Computed values

CoAu3Zn4 (P4/mmm) by r2SCAN -> d(log moment)/d(log volume) 1.00, bulk modulus 134 GPa
Nb3VSe8 (R-3m) by r2SCAN+rVV10 -> d(log moment)/d(log volume) 0.44, bulk modulus 33.9 GPa
V4P3 (Cmcm) by r2SCAN -> d(log moment)/d(log volume) 8.78, bulk modulus 160 GPa
NbV2Sn (Ama2) by r2SCAN -> d(log moment)/d(log volume) 4.05, bulk modulus 134 GPa
TaVIrPt (Pmmm) by r2SCAN -> d(log moment)/d(log volume) 3.54, bulk modulus 257 GPa
Sc9In2Al (P4/mmm) by r2SCAN -> d(log moment)/d(log volume) 0.28, bulk modulus 65.7 GPa
MoO2Te (P-1) by r2SCAN+U -> d(log moment)/d(log volume) 0.28, bulk modulus 105 GPa
CoSc2IrO8 (Cmmm) by r2SCAN+U -> d(log moment)/d(log volume) 0.55, bulk modulus 174 GPa